First-principles data

Q: What does rev-vdW-DF2 give for neutral antisite Rh on the Pt sublattice (4-fold site) in Sn$_4$Pt$_3$RhCa$_2$ [#115] (30-atom simulation cell)?
A: The density of states within about 0.4 eV of the Fermi level is 0.450 states/eV per atom.

Q: What does TM give for PbSnLa$_2$O$_2$ [#99]?
A: The volume is 23.3 Å³ per atom.